MgCd2Te3 (space group Cm), Cm-ordered / HSE06 hybrid DFT / volume per atom: 34.8 A^3/atom
La3Mg4Lu (space group P4/mmm), +0.75% biaxial strain in the (001) plane / DFT (PBEsol) / electronic density of states near the Fermi level (within about 0.2 eV): 0.994 states/eV per atom / energy difference ΔE with respect to the unstrained lattice: 0.450 meV per atom / mean biaxial stress (tension positive): 0.301 GPa
C5H11NO2 (space group P21/c) / rVV10 (remark: doubtful: two programs disagree under rVV10) / average electron effective mass: 1.51 mₑ
Sn3SiC (space group Ima2) / r2SCAN meta-GGA / volumetric mass density: 6.300 g/cm³ / avg. NN distance rNN: 2.324 Å / unit cell dimension a: 2.895 Å / lattice constant b: 5.800 Å / c-axis lattice parameter: 24.88 Å / mean distance between the Sn site and its first-shell neighbors: 2.922 Å
CoNi2Ga (space group P4/mmm) / r2SCAN+rVV10 / heat of formation: -0.20 eV/atom
greenockite (CdS), uniaxial [1-100] strain of -0.5% / Stillinger-Weber (force field) / energy difference ΔE with respect to the unstrained lattice: 0.205 meV per atom / applied uniaxial stress (σ > 0 for tension): -0.516 GPa
NbMo2O8 (space group C2/m) / MACE-MPA-0 (machine-learned potential) / K0: 33 GPa
TlCuF3 (space group Pm-3m) / MACE-MPA-0 (machine-learned potential) / longitudinal sound velocity vl (polycrystalline): 3.600 km/s / polycrystalline transverse sound velocity: 1.726 km/s / Debye temperature ΘD from the average sound velocity: 237.3 K
CaCoS2O8 (space group C2/m), uniaxial [100] strain of -1% / HSE06 hybrid DFT / calculated band gap: 4.98 eV
NbRuIr2 (space group P4/mmm) / DFT (PBEsol) (remark: doubtful: differences from other cells or methods may come from unequal k-meshes, smearings or other settings) / modulus of rigidity (Hill average): 192.6 GPa / Young's modulus (Voigt–Reuss–Hill average): 484.5 GPa / second-order elastic constant C11: 497.1 GPa / second-order elastic constant C12: 251.0 GPa / second-order elastic constant C13: 247.6 GPa / second-order elastic constant C33: 511.1 GPa
Ti3NbCo4 (space group R-3m) / PET-OMat-S (machine-learned potential) / K0: 168 GPa
BiSbTe (space group Pnma) / DFT (PBEsol) / heat of formation: -0.06 eV/atom